| Compound | Symmetry | Case | Theory | Remark | Result |
|---|---|---|---|---|---|
| alpha-cristobalite SiO2 (101) surface carrying 4.9 × 10¹⁴ single silanols/cm² | - | band of the Si-O stretch of OH bonded to Si (mixed with the motion of the slab's own bonds; 2 modes per cell) at the reacting site before the step O-HfCl3* + tBuOH → O-HfCl2(OtBu)* + HCl (earlier: HfCl4 binds at O-H and loses Cl as HCl), 1.6 nm² cell | PBEsol | such values missed their lab check in r2SCAN+rVV10 | intensity-weighted harmonic frequency ΣI_iω_i/ΣI_i 969 cm-1 |
| cubic Y2O3 | Ia-3 | Al on Y's site next to Ge on Y's site, charge -1, C1 symmetry, local vibrational mode: the highest of 3 found about its light atoms, mainly a stretch of O-Al | RPBE at r2SCAN's lattice | its lab check passed, but had no case like this | harmonic vibrational frequency 655 cm-1 |
| zinc-blende aluminum arsenide | F-43m | H_i-C_As, charge 0, C3v symmetry, local vibrational mode: the 2nd highest of 9, 2-fold degenerate | HSE06 at r2SCAN's lattice | - | ω_harm (64-site cell, 1 k-point) 716 cm-1 |
| hexagonal gallium nitride | - | F_i-Ca_Ga, charge -2, Cs symmetry, local vibrational mode: the 2nd highest of 8 found about its light atoms, mostly of atoms other than the defect's F | HSE06 at r2SCAN's lattice | further local modes may be missing | harmonic vibrational frequency 795 cm-1 |
| clean, 2×1-reconstructed (001) face of germanium | - | band of the scissor of BH2 bonded to two Ge (one mode per cell) at the reacting site after the step BH3(g) → BH2* + H* (at the two atoms of one dimer (bare Ge and bare Ge)), 2.6 nm² cell | PBEsol | other bonds also changed, which the equation doesn't show; the product may have lower forms | harmonic frequency 1007 cm-1 |
| hexagonal lanthanum oxide | P-3m1 | Y_La-Si_La, charge +1, C1 but nearly Cs symmetry, local vibrational mode: the 3rd highest of 4, mainly a stretch of O-Si | HSE06 at r2SCAN's lattice | its lab check passed, but had no case like this | harmonic vibrational frequency 823 cm-1 |
| AlN(10-10) surface with each top-layer Al capped by one NH2 and each top-layer N by one H | - | band of the symmetric N-H stretch of hydrogen-bonded NH2 bonded to Al and Hf (one mode per cell) at the reacting site after the step N-H* + N-Hf(NH2)3* → (N)2Hf(NH2)2* + NH3 (earlier: HfCl4 binds at N-H and loses Cl as HCl, then NH3 replaces the grafted group's Cl with NH2, releasing HCl (three times)), 0.9 nm² cell | rev-vdW-DF2 | the product may have lower forms | harmonic frequency 3181 cm-1 |
| hydroxylated MgO(111) surface (13.1 bridging OH/nm²) | - | band of the umbrella of CH3 bonded to N (6 modes per cell) at the reacting site after the step O-H* + Hf(NMe2)4 → O-Hf(NMe2)3* + HNMe2, 0.9 nm² cell | r2SCAN+rVV10 | such values missed their lab check in r2SCAN+rVV10; the product may have lower forms | intensity-weighted harmonic frequency ΣI_iω_i/ΣI_i 1426 cm-1; harmonic wavenumber with deuterium substituted for hydrogen 1060 cm-1 |
| clean Mo(110) surface | - | band of the skeletal bend at CH bonded to two C and two Mo (mixed with the Mo-C stretch of CH bonded to two C and Mo; the lower in wavenumber of 2 such; 2 modes per cell) at the reacting site after the step aniline → NHPh* + H* (aniline dissociates at a bond to H), 1.1 nm² cell | PBEsol | such values missed their lab check in r2SCAN+rVV10; the product may have lower forms | intensity-weighted harmonic frequency ΣI_iω_i/ΣI_i 511 cm-1 |
| hydroxylated m-ZrO2(-111) (4.5 μ-OH per nm²) | - | band of the Zr-O stretch of OH bonded to Hf and Zr (one mode per cell) at the reacting site after the step O-HfCl3* + H2O → O-HfCl2(OH)* + HCl (earlier: HfCl4 binds at O-H and loses Cl as HCl), 1.3 nm² cell | PBEsol | such values missed their lab check in r2SCAN+rVV10; the product may have lower forms; less sure, as it couples to atoms that were held | harmonic frequency 402 cm-1 |
| a-InGaZnO4 terminated by OH at an areal density of 6.9 nm⁻² | - | band of the O-H stretch of hydrogen-bonded OH bonded to Ga (one mode per cell) at the reacting site before the step O-HfCl3* + H2O → O-HfCl2(OH)* + HCl (earlier: HfCl4 binds at O-H and loses Cl as HCl), 1.2 nm² cell | r2SCAN+rVV10 | such values missed their lab check in r2SCAN+rVV10; one small patch, and a learned potential made the glass; other bonds also changed, which the equation doesn't show | harmonic frequency 3653 cm-1; harmonic wavenumber with deuterium substituted for hydrogen 2659 cm-1 |
| β-Si3N4(0001) with 6.0 NH2/nm² and 6.0 NH/nm² | - | band of the wag of NH2 bonded to Ru and Si (one mode per cell) at the reacting site after the step Ru(dmbd)(CO)3 → Ru(dmbd)(CO)2* + CO (dmbd = 2,3-dimethylbutadiene), 1.5 nm² cell | PBEsol | such values missed their lab check in r2SCAN+rVV10; the product may have lower forms | harmonic frequency 931 cm-1 |
| clean Ir(111) surface | - | band of the rock of CH3 bonded to Si (the 3rd highest in wavenumber of 3 such; one mode per cell) at the reacting site after the step SiMe3* → SiMe2* + Me* (earlier: SiMe3(NMe2) dissociates at its bond to NMe2), 1.0 nm² cell | rev-vdW-DF2 | such values missed their lab check in r2SCAN+rVV10; the product may have lower forms | harmonic frequency 686 cm-1 |
| a-HfO2 terminated by OH at an areal density of 6.7 nm⁻² | - | band of the bend of OH bonded to two Hf (mixed with the symmetric Hf-O stretch of OH bonded to two Hf; the 6th highest in wavenumber of 6 such; 2 modes per cell), 1.2 nm² cell | r2SCAN+rVV10 | such values missed their lab check in r2SCAN+rVV10; one small patch, and a learned potential made the glass; less sure, as it couples to atoms that were held | intensity-weighted harmonic frequency ΣI_iω_i/ΣI_i 465 cm-1; harmonic wavenumber with deuterium substituted for hydrogen 379 cm-1 |
| Ru(0001), with a quarter layer of O in hcp hollows (2×2) | - | band of the antisymmetric C-H stretch of CH3 bonded to Al (2 modes per cell) at the reacting site after the step AlMe3 → AlMe2* + Me*, 1.0 nm² cell | rev-vdW-DF2 | such values missed their lab check in r2SCAN+rVV10; the product may have lower forms | intensity-weighted harmonic frequency ΣI_iω_i/ΣI_i 3004 cm-1 |
| otherwise H-covered Si(110) | - | gain peak (mostly the Ge-H stretch of GeH3 bonded to Ge) in the infrared difference spectrum (after less before, reacting groups only, field normal to the surface, 20 cm-1 line width) of the step Ge2H6(g) → GeH3* + GeH3* (at two bonded surface atoms (bare Ge and bare Ge)), 1.3 nm² cell | r2SCAN+rVV10 | the product may have lower forms | harmonic frequency 2163 cm-1 |
| clean Rh(111) surface | - | band of the symmetric Rh-F stretch of F bonded to three Rh (one mode per cell) at the reacting site after the step MoF6 → MoF5* + F*, 1.0 nm² cell | PBEsol | such values missed their lab check in r2SCAN+rVV10; the product may have lower forms | harmonic frequency 370 cm-1 |
| a-Al2O3 terminated by OH at an areal density of 7.2 nm⁻² | - | band of the O-H stretch of OH bonded to Al and Hf (one mode per cell) at the reacting site after the step O-H* + HfCl4 → O-HfCl3* + HCl, 1.1 nm² cell | rev-vdW-DF2 | such values missed their lab check in r2SCAN+rVV10; one small patch, and a learned potential made the glass; other bonds also changed, which the equation doesn't show; the product may have lower forms | harmonic frequency 3703 cm-1 |
| zinc-blende ZnS(110), with one H2S for each top Zn, a third of them split into SH and H | - | band of the antisymmetric S-H stretch of hydrogen-bonded SH2 bonded to Zn (one mode per cell) at the reacting site after the step S-H* + MoO2Cl2 → S-MoO2Cl* + HCl, 1.2 nm² cell | r2SCAN+rVV10 | the product may have lower forms | harmonic frequency 2323 cm-1; harmonic wavenumber with deuterium substituted for hydrogen 1671 cm-1 |
| 4H-silicon carbide | P63mc | N_i-P_Si, 4H polytype, charge +1, C1 symmetry, local vibrational mode: the 2nd highest of 4, mainly a stretch of C-P | HSE06 at r2SCAN's lattice | - | harmonic vibrational frequency 1036 cm-1 |
| bare Al(111) | - | band of the Al-Cl stretch of Cl bonded to Al and Mo (mixed with the Mo-Cl stretch of Cl bonded to Mo; one mode per cell) at the reacting site after the step MoO2Cl2 → MoO2Cl* + Cl*, 1.1 nm² cell | PBEsol | such values missed their lab check in r2SCAN+rVV10; the product may have lower forms | harmonic frequency 358 cm-1 |
| cubic scandium oxide | - | N_O, charge +4, C1 symmetry, local vibrational mode: the 2nd highest of 2, an asymmetric O-N-O stretch | PBEsol at r2SCAN's lattice | its lab check passed, but had no case like this | harmonic vibrational frequency 956 cm-1 |